First-principles data

PBEsol gives TlNO3 in Pnma a magnetization M of 0.00 Bohr magnetons per atom. r²SCAN+rVV10 gives NiBO$_3$ in Pmma, no. 51 a magnetization M of 0.00 Bohr magnetons per atom. r²SCANh gives Li4CuAlSe4 in I222 a magnetization M of 0.00 Bohr magnetons per atom. r2SCAN predicts that Co$_2$Fe$_5$P in I4/mmm, no. 139 has a magnetization M of 2.17 Bohr magnetons per atom. r2SCAN gives ordered TiFeGe$_{0.5}$Si$_{0.5}$ in Pmc2$_1$, no. 26 a magnetization M of 0.67 Bohr magnetons per atom. r²SCAN+rVV10 gives Ta8CoTe in Pmmn a magnetization M of 0.00 Bohr magnetons per atom. PBE predicts that Ti$_2$LaBaO$_6$ in P4/mmm, no. 123 has a magnetization M of 0.00 Bohr magnetons per atom. r²SCAN+rVV10 predicts that Na3CuSeCl2 in R-3m has a magnetization M of 0.00 Bohr magnetons per atom. r²SCAN+rVV10 gives CsNaMn2P2 in P4mm a magnetization M of 0.00 Bohr magnetons per atom. PBE gives thallium bromide in P6$_3$/mmc, no. 194 a magnetization M of 0.00 Bohr magnetons per atom. PBE gives AuLaGe in P6$_3$mc, no. 186 a magnetization M of 0.00 Bohr magnetons per atom. r²SCAN+U gives FeF4 in P21/c a magnetization M of 0.00 Bohr magnetons per atom.